compound; system; theory; remark; transition-state total energy relative to the neutral passivated site plus a hole at the Si₀.₇₅Ge₀.₂₅ valence-band edge [eV]
near-interface Si dangling bond with two Si and one O back-bonds at SiO₂ on Si-strained Si₀.₇₅Ge₀.₂₅(001); 0.7 Å into the Si0.75Ge0.25 from interface 2, total charge +1, reaction: Si-F → bare Si + F in a nearby bond; HSE06; "one path at one site in one model; more than one step, with one saddle converged; not checked against measurements"; 3.06